bond scission of adsorbed CCHCHCHCC that gives CCCHCHCC* and H* on molybdenum (111) by harmonic transition-state theory on RPBE//rev-vdW-DF2 => log10 of the forward rate constant in s⁻¹ at 200 °C 7.0, log10 of the forward rate constant in s⁻¹ at 300 °C 8.1, log10 of the forward rate constant in s⁻¹ at 400 °C 8.9, log10 of the reverse rate constant in s⁻¹ at 300 °C, per site at unit coverages 2.7
α-aluminium oxide, N substituting for O next to an O-site vacancy, charge -1, atom: O with 4 Al at 1.83 to 2.02 Å, 2.6 Å from the defect by PBEsol ΔSCF on r²SCAN geometries (remark: such values missed their lab check) => binding-energy shift of the O 1s photoemission peak from its position in the defect-free material -0.65 eV
amorphous InGaZnO4 (cooled at 3 K/ps), In atom (bonded to 5 O and 1 H; to 6 O without the defect; 2.01 Å from the defect) at interstitial H (charge -1; as H on metal; nearest metals Zn at 1.8 Å, In at 2.0 Å, In at 2.4 Å, Ga at 2.7 Å and Ga at 2.7 Å) by LAK on r²SCAN geometries (remark: such values missed their lab check, which had only other elements; a learned potential made the glass; usually not the lowest form at this charge) => ¹¹⁵In C_Q -206 MHz
amorphous SiO2 with 4.1 OH per nm², reaction O-H* + Ru(EtCp)2 → O-Ru(EtCp)* + EtCpH (Ru(EtCp)2 = bis(ethylcyclopentadienyl)ruthenium) at a full inhibitor layer of hexamethyldisilazane (bound by SiMe3(NHSiMe3) + H* → SiC3H9* + SiC3H11N; 2.8 per nm²), less one molecule per cell,, 1.45 nm² cell, gas at 10 Pa by transition-state theory on r²SCAN+rVV10 (remark: not checked against measurements; one patch of a glass that a learned potential made; the slab has a lower form; with estimated vibrations) => log10 of the first-order rate constant for desorption of the gaseous product in s⁻¹ at 250 °C 6.4, log10 of the reactive sticking probability at 250 °C -23.0
bare (110) face of RuAl, N atom (bonded to 2 C and Ti; N-C 1.43 to 1.44 Å, N-Ti 1.95 Å) of intact adsorbed Ti(NMe2)4, coverage = 1.00/nm2 by RPBE ΔSCF on r²SCAN+rVV10 geometries (remark: not checked against measurements) => N 1s binding energy shift with respect to N bound to 2 C and one Ti in gas-phase TDMAT (work function of the adsorbate-free surface added) -0.05 eV
Al-doped rutile TiO2 with 2 Al replacing Ti and 1 O vacancy per 16 formula units, fully strained single-domain (101) epilayer on RuO2, lowest-energy configuration sampled, SG P1, axes as in ideal rutile, at 0 K and constant strain by r²SCAN+rVV10 with PBEsol's Born charges and ε∞ (remark: this method missed its lab check; the rutile cell can't hold a distortion that may lower it; functionals disagree over twofold along one direction; for one orientation of the dopants; the cell is polar, so this may be a frozen ferroelectric's response; undoped rutile TiO2 comes out much too soft) => average static dielectric constant 184, static dielectric constant perpendicular to the film 322, εa(0) 83.2, total (electronic + ionic) dielectric constant along b 71.8, static permittivity parallel to the c axis 396
non-crystalline Si3N4 with 4.3 surface NH2 and 4.3 surface NH per square nanometer, reaction RuCpEt(CO)2 → RuC9H10O2* (in which the surface's Si-N bond parts; RuCpEt(CO)2 = dicarbonyl(cyclopentadienyl)(ethyl)ruthenium) at a full inhibitor layer of acetic acid (bound by AcOH + NH2* → C2H3O2* + NH3; 4.3 per nm²), slab cell with a surface area of 1.16 nm² by r²SCAN+rVV10 (remark: one patch of a glass that a learned potential made; the slab has a lower form) => Bader charge on the reacting Si atom in the transition state 3.18 e, Bader charge on the reacting N atom in the transition state -1.65 e, Bader charge on the reacting C atom in the transition state 0.96 e, Bader charge on the reacting O atom in the transition state -1.28 e
reaction Ru(cymene)(chd)* → Ru(cyclo[C(CH(CH3)2)CHCHC(CH2)CHCH])(chd)* + H* on Ru(0001) precovered with 10.1 H per nm², 1.59 nm² cell, chd: 1,3-cyclohexadiene, cymene: p-cymene by r²SCAN+rVV10//rev-vdW-DF2 (remark: the same calculation in rev-vdW-DF2 missed its lab check on clean surfaces' barriers; the search may have missed a lower arrangement of the layer; any barrier to entering the layer is left out) => transition-state energy referenced to the vapor-phase reactant -1.50 eV
HF/H3O⁺ pathway for Si–O cleavage of the SiO_xN_y model cluster SiF3-OSi(NH2)3 in water, associative mechanism, 3 additional explicit waters, preformed etchant complex at 1 mol/L by ωB97M-V/SMD//B3LYP-D4 (remark: this method missed its lab check) => gas-phase electronic contribution to ΔG‡ at 25 °C 18.7 kJ/mol, implicit solvation contribution to the free energy barrier at 25 °C 27.9 kJ/mol, ZPE contribution to ΔG‡ at 25 °C -8.0 kJ/mol, ΔH‡_thermal (25 °C, excl. ZPE) -3.5 kJ/mol, entropic contribution (−TΔS‡) to the Gibbs free energy of activation at 25 °C 7.5 kJ/mol
the reaction SiCl* → Cl* + Si* on Si-terminated ZrSi2(021) (axes c < a < b) by r²SCAN+rVV10//rev-vdW-DF2 (remark: not checked against measurements) => reaction energy for separately adsorbed reactants and products -0.43 eV
the gas-phase reaction BiH2(NiPr2) → BiH + HNiPr2 by CCSD(T)//PBE0-D3(BJ) (remark: not checked against measurements; spin-orbit coupling is treated only roughly) => reaction enthalpy at 298 K -29.9 kJ/mol
cyclo[CH(SiI3)CHCHCHCH]* → Cp(ads) + SiI3* on the Si-terminated (10-12) surface of TaSi2 by rev-vdW-DF2 => dTS(Si-C), breaking bond 2.33 angstrom, modulus of the imaginary harmonic frequency of the transition structure on a rigid slab 132 cm-1, Bader charge on the adsorbate in the transition state (net) -0.90 e, ΔE_ZPE‡ for the forward reaction -0.05 eV
the gas-phase dissociative electron attachment e⁻ + TeO2(OH)2 → TeO2(OH) + OH⁻ by r²SCAN-D4//ωB97X-D3(BJ) (remark: not checked against measurements) => thermodynamic threshold energy at 0 K 1.00 eV
a-GaZnO (Ga:Zn = 5:1), O atom (bonded to 3 Ga; 2.89 Å from the defect) at an O vacancy holding one H (charge +1; as H on metal; the missing O was bonded to 2 Ga and 1 Zn; nearest metals Ga at 1.9 Å, Ga at 2.0 Å, Ga at 3.2 Å, Ga at 3.3 Å and Zn at 3.5 Å) by HSE06 on r²SCAN geometries (remark: such values missed their lab check; a learned potential made the glass) => NQCC C_Q for ¹⁷O 6.21 MHz
gaseous Ru(CO)3(NH3), name: amminetricarbonylruthenium by ωB97X-D3(BJ) => minimum Ru–C distance between central atom and ligand 1.850 angstrom, maximum Ru–C distance (central atom to ligand) 1.904 angstrom, Ru–N distance 2.206 angstrom, minimum C-Ru-C angle 89 °, largest C–Ru–C bond angle 141 °, smallest carbon–ruthenium–nitrogen angle 93 °
solid Ba(C9H23N3)(C2H12B2N)2 (C9H23N3 has SMILES CN(C)CCN(C)CCN(C)C, C2H12B2N has SMILES [BH3-][N+]([BH3-])(C)C), molecular crystal, space group P21/c, 4 formula units per primitive cell by r²SCAN+rVV10//rev-vdW-DF2 (remark: the same calculation in rev-vdW-DF2 missed its lab check on differences between like compounds) => energy of sublimation in the static-lattice approximation 154.7 kJ/mol, Δ_subH at 298 K (approximated by static Δ_subE − 2RT) 149.8 kJ/mol
gaseous SbI2, name: antimony diiodide by PBE0-D3(BJ)//ωB97X-D3(BJ) (remark: not checked against measurements; a ground state's spin is unsure; probably a little low, as the bonds to iodine come out too short) => VDE of the anion 3.37 eV
wurtzite-type ZnS, unstrained by LDA (remark: not checked against measurements) => ε⊥(0) relative to c at fixed strain 8.48, static dielectric constant parallel to c at constant strain, ε∥^S 8.99, basal-plane high-frequency permittivity ε∞,11, 3 ∥ c 6.08, ε∞,∥ 6.21
gallium(III) nitride (GaN), K substituting for Ga, spin-polarized, total moment 1 μB at charge state -1 and 0 μB at charge state -2 by r²SCAN => configuration-coordinate difference ΔQ between the q = -1 and q = -2 equilibrium geometries 2.06 amu^½ Å, largest atomic displacement between the -1 and -2 charge states 0.19 angstrom
Cl_Si in RhSi(011) (MnP type, Si termination, depth 2.6 Å), lattice parameters b < a < c by RPBE on rescaled rev-vdW-DF2 geometries (remark: the same calculation in rev-vdW-DF2 missed its lab check on pure metals) => substitution energy of Cl for Si (Cl referenced to gas-phase HCl minus ½ H2, Si to solid Si) 4.57 eV, ΔE_seg (this site minus the equivalent site at 4.2 Å depth) 0.59 eV
baddeleyite-type hafnium dioxide, Sn substituting for Hf next to an O-site vacancy, O site surrounded by 3 Hf atoms averaging 2.08 Å away, m_tot(q = 0) = 0 μB, m_tot(q = -1) = 1 μB by r²SCAN (remark: from an extrapolated curve; such barriers missed their lab check, and real ones can be far lower) => classical barrier to electron trapping by the defect in charge state 0, from configuration-coordinate curves 0.02 eV, activation barrier for capture of an electron at charge 0, Marcus model 0.02 eV
the reaction AlCpI* → Al(Cp)* + I* on Al-terminated Al3Ta(110) by harmonic transition-state theory on rev-vdW-DF2 (remark: this method missed its lab check on barriers) => log10 of the forward rate constant in s⁻¹ at 200 °C 9.9, log10 of the forward rate constant in s⁻¹ at 300 °C 10.5, log10 of the forward rate constant in s⁻¹ at 400 °C 10.8, log10 of the reverse rate constant in s⁻¹ at 300 °C, per site at unit coverages 12.0
gas-phase reaction Fe(acac)3 → Fe(acac)2 + acac, acac: acetylacetonato by r²SCAN-D4//PBE0-D3(BJ) (remark: not checked against measurements; a ground state's spin is unsure) => bond dissociation enthalpy at 298 K 233.1 kJ/mol
reaction Ir(MeCp)* + O* → Ir* + cyclo[C(CH3)(O)CHCHCHCH]* on Ir(111) by r²SCAN+rVV10//rev-vdW-DF2 (remark: the same calculation in rev-vdW-DF2 missed its lab check; the saddle is only one stage's, and another may be higher; a much lower path may exist; DFT didn't follow the whole path) => activation energy Ea (reference: reactants adsorbed separately) 2.15 eV